First-principles data

PBEsol run on Ni₂PbO₄ [No. 227] (remark: doubtful) finished: minimum optical phonon frequency ω_min at the Γ point (imaginary modes negative) = -97.92 1/cm
r2SCAN run on NbHf2SiC4 [P3m1], on the lattice of NbTi2SiC4 finished: minimum optical phonon frequency ω_min at the Γ point (imaginary modes negative) = 38.39 1/cm
SevenNet-l3i5 (machine-learned potential) run on CaMnF6 [R-3], +1.5% biaxial strain in the (0001) plane finished: minimum optical phonon frequency ω_min at the Γ point (imaginary modes negative) = 31.53 1/cm
PBEsol run on MgPbSSe [No. 123] finished: minimum optical phonon frequency ω_min at the Γ point (imaginary modes negative) = -113.4 1/cm
r2SCAN run on TiAuGa [No. 216] finished: minimum optical phonon frequency ω_min at the Γ point (imaginary modes negative) = 180.2 1/cm, orientation-averaged phonon thermal conductivity at 300 K = 23.85 W/m-K, mean κ_lat of the monoisotopic crystal at T = 300 K = 24.06 W/m-K
PBEsol run on K2CdGeS4 [C2] finished: minimum optical phonon frequency ω_min at the Γ point (imaginary modes negative) = 55.78 1/cm, mean electronic dielectric constant ε_∞ = 4.682, isotropically averaged refractive index n(λ → ∞) = 2.164
r2SCAN run on Ti₃GaC [No. 63] finished: minimum optical phonon frequency ω_min at the Γ point (imaginary modes negative) = 138.8 1/cm
HSE06 run on MgYIr₂Ga₂ [No. 164] finished: minimum optical phonon frequency ω_min at the Γ point (imaginary modes negative) = 80.01 1/cm
r2SCAN+D3(BJ) run on BiIn2SbTe6 [Pm], -3% biaxial strain in the (001) plane finished: minimum optical phonon frequency ω_min at the Γ point (imaginary modes negative) = 33.50 1/cm
PBEsol+D3(BJ) run on K₂AlH₅ [No. 123] finished: minimum optical phonon frequency ω_min at the Γ point (imaginary modes negative) = 106.9 1/cm
PET-OMat-S (machine-learned potential) run on W₂MoGeC₄ [No. 156], biaxially strained by -1% in the (112̄0) plane finished: minimum optical phonon frequency ω_min at the Γ point (imaginary modes negative) = 38.10 1/cm
PBEsol run on ScHfZr₃ [No. 8], biaxially strained by +1.6% in the (001) plane finished: minimum optical phonon frequency ω_min at the Γ point (imaginary modes negative) = 90.76 1/cm
MACE-MPA-0+D3(BJ) (machine-learned potential) run on NaAgGa₂S₄ [No. 82] finished: minimum optical phonon frequency ω_min at the Γ point (imaginary modes negative) = 51.27 1/cm
PBE0-1/3 run on LaScTa₂O₈ [No. 5] finished: minimum optical phonon frequency ω_min at the Γ point (imaginary modes negative) = 88.56 1/cm
r2SCAN run on Ba2BeN2 [I4/mmm] finished: minimum optical phonon frequency ω_min at the Γ point (imaginary modes negative) = 72.40 1/cm, orientation-averaged phonon thermal conductivity at 300 K = 2.885 W/m-K, phonon thermal conductivity perpendicular to the c-axis at 300 K = 2.640 W/m-K, c-axis component of the lattice thermal conductivity tensor at 300 K = 3.373 W/m-K, mean κ_lat of the monoisotopic crystal at T = 300 K = 2.889 W/m-K
PBEsol run on TiNbZn2 [P4/mmm], +2% uniaxial strain along [100] finished: minimum optical phonon frequency ω_min at the Γ point (imaginary modes negative) = 144.4 1/cm
PET-OMat-S (machine-learned potential) run on SrAgZn2Si2 [P-3m1] finished: minimum optical phonon frequency ω_min at the Γ point (imaginary modes negative) = 69.17 1/cm
PBEsol run on Sn₂S [No. 194] finished: minimum optical phonon frequency ω_min at the Γ point (imaginary modes negative) = 30.92 1/cm
MACE-MPA-0 (machine-learned potential) run on Si₄S₇O [No. 1] finished: minimum optical phonon frequency ω_min at the Γ point (imaginary modes negative) = 38.61 1/cm
r2SCAN+D3(BJ) run on C2H3CuClN [P21/m], on the lattice of C2H3AuClN finished: minimum optical phonon frequency ω_min at the Γ point (imaginary modes negative) = 24.68 1/cm
PBEsol run on ordered AuAlSe₀.₅S₁.₅ [No. 8], using the Au₂Ga₂SeS₃ cell parameters finished: minimum optical phonon frequency ω_min at the Γ point (imaginary modes negative) = 52.33 1/cm
PBEsol run on CaHfGeO5 [C2/c] finished: minimum optical phonon frequency ω_min at the Γ point (imaginary modes negative) = -27.91 1/cm, mean electronic dielectric constant ε_∞ = 3.843, isotropically averaged refractive index n(λ → ∞) = 1.960
MACE-MPA-0 (machine-learned potential) run on LiGeSb [No. 186] finished: minimum optical phonon frequency ω_min at the Γ point (imaginary modes negative) = 26.43 1/cm
HSE06 run on Zn₂In₃ [No. 164] finished: minimum optical phonon frequency ω_min at the Γ point (imaginary modes negative) = 55.65 1/cm